Compound; Space group; Case; Functional; Remark; Result; experiment
Nb2Ba4O9; P63/m; -; GW (G₀W₀@HSE06); -; "calculated maximum gap around the Fermi energy 5.788 eV; calculated electronic gap between occupied and empty levels 5.788 eV"; -
CdZn2S3; Cm; Ag substituting for Cd (site 2 of 2), 1 in 6; HSE06 hybrid DFT; -; "calculated maximum gap around the Fermi energy 2.074 eV; calculated electronic gap between occupied and empty levels 0.244 eV; largest local magnetic moment (spin contribution) 0.193 μB"; -
GaIn5P6; C222; P_i (q = 0) defect, 24-atom supercell; HSE06 hybrid DFT; -; "calculated maximum gap around the Fermi energy 0.869 eV; calculated electronic gap between occupied and empty levels 0.000 eV"; -
W2SSeTe2; P3m1; neutral Se vacancy, 24-atom cell; RS-DDH; -; "calculated maximum gap around the Fermi energy 0.665 eV; calculated electronic gap between occupied and empty levels 0.665 eV"; -
Ga7P3As4; R3; Bi_As defect (site 2 of 2), 1 in every 8 substituted; DFT (PBEsol); -; "calculated maximum gap around the Fermi energy 0.743 eV; calculated electronic gap between occupied and empty levels 0.743 eV"; -
AlIn2ScN4; P2/m; C_N defect (next to 2 Al, 3 In and 1 Sc), 1 in every 16 substituted; HSE06 hybrid DFT; doubtful: the moment doesn't fit the electron count, so bands are partly filled on this k-mesh; "calculated maximum gap around the Fermi energy 1.529 eV; calculated electronic gap between occupied and empty levels 0.000 eV; total spin moment per cell 0.750 μB; largest local magnetic moment (spin contribution) 0.163 μB"; -
ZnAg2Cl4; I-4; V_Ag (q = 0) defect (site 1 of 2), 35-atom supercell; SOGGA11; -; "calculated maximum gap around the Fermi energy 3.493 eV; calculated electronic gap between occupied and empty levels 0.000 eV"; -
K2CsBr3; P-3m1; Cl_Br defect (next to 6 K), 1 in every 12 substituted; HISS; -; "calculated maximum gap around the Fermi energy 6.003 eV; calculated electronic gap between occupied and empty levels 6.003 eV"; -
magnesium oxide; -; Na_Mg defect, 1 in every 16 substituted; MGGAC; -; "calculated maximum gap around the Fermi energy 6.219 eV; calculated electronic gap between occupied and empty levels 0.000 eV"; undoped MgO (Fm-3m): band gap = 7.8 eV (direct)
Mg2BaP2O8; R-3; -; GW (G₀W₀@HSE06); -; "calculated maximum gap around the Fermi energy 8.796 eV; calculated electronic gap between occupied and empty levels 8.796 eV"; -
SnMg4SiO8; C2/m; V_O (q = 0) defect (next to 3 Mg and 1 Sn), 28-atom supercell; HSE06 hybrid DFT; -; "calculated maximum gap around the Fermi energy 3.822 eV; calculated electronic gap between occupied and empty levels 3.822 eV"; -
Al5As2Sb3; R3m; As_Sb (q = 0) defect (site 2 of 3), 40-atom supercell; DD-r2SCANH; -; "calculated maximum gap around the Fermi energy 1.493 eV; calculated electronic gap between occupied and empty levels 1.493 eV"; -
hexagonal magnesium boron nitride; -; Nb_Mg defect (3-fold site), 1 in every 24 substituted; AM05; doubtful: the moment doesn't fit the electron count, so bands are partly filled on this k-mesh; "calculated maximum gap around the Fermi energy 0.976 eV; calculated electronic gap between occupied and empty levels 0.000 eV"; -
LiSrP; P63/mmc; neutral P vacancy, 24-atom cell; DD-RSH-CAM; -; "calculated maximum gap around the Fermi energy 1.050 eV; calculated electronic gap between occupied and empty levels 0.000 eV; total spin moment per cell 1 μB; largest local magnetic moment (spin contribution) 0.027 μB"; -
Y2FrF7; Cmmm; V_Y (q = 0) defect, 30-atom supercell; HSE06 hybrid DFT; -; "calculated maximum gap around the Fermi energy 4.768 eV; calculated electronic gap between occupied and empty levels 1.371 eV; total spin moment per cell 3 μB; largest local magnetic moment (spin contribution) 0.901 μB"; -
MnZrSr2O6; Fm-3m; -; r2SCAN0; not the ground state; "calculated maximum gap around the Fermi energy 4.521 eV; calculated electronic gap between occupied and empty levels 4.521 eV; largest local magnetic moment (spin contribution) 2.726 μB"; -